DFT results

Crystal, Symmetry, System, Functional, Remark, Result
monoclinic ordered Sn0.375Si0.125Ge0.5, "Cm, monoclinic", at 2 GPa, GFN1-xTB (tight binding), -, mean atomic volume 26 Å^3/atom
orthorhombic TaNb2Sb3, "Imm2, orthorhombic", at 1.5 GPa, DFT (PBEsol), -, mean atomic volume 20 Å^3/atom
cubic ScAgZn2, "Fm-3m, cubic", -, DFT-LDA, -, enthalpy of formation -0.3 eV atom⁻¹
cubic Ca2PtPd, "Fm-3m, cubic", -, DFT (PBEsol), -, mean atomic volume 20 Å^3/atom
tetragonal Cd2YSnN, "P4/mmm, tetragonal", -, PET-OMat-S (machine-learned potential), without LO-TO splitting, highest-frequency Γ mode without LO–TO splitting 326 1/cm
trigonal NaLiSnF6, "P312, trigonal", on the lattice of NaLiTiF6, HSE06 hybrid DFT, -, computed smallest valence-to-conduction band gap at the same k-point 7.917 eV
AgMnSe2, I-42d, -, DFT-LDA, not the ground state, computed band gap 0.0 eV
trigonal Sc3As2S, "P-3m1, trigonal", +2.4% biaxial strain in the (0001) plane, r2SCAN meta-GGA, -, lowest zone-center optical phonon frequency (negative if imaginary) 112.5 1/cm
hexagonal TaSi2C3, "P63mc, hexagonal", -, MACE-MPA-0 (machine-learned potential), -, bulk elastic modulus 190 GPa
MgSiAsP, I212121, -, optB86b-vdW, -, effective mass of electrons 0.35 mₑ
CsSbTe2, R3m, -, DFT (PBEsol), -, effective mass of electrons 0.14 mₑ
Ta3NbV6Al2, R3m, -, r2SCAN meta-GGA, -, enthalpy of formation -0.2 eV atom⁻¹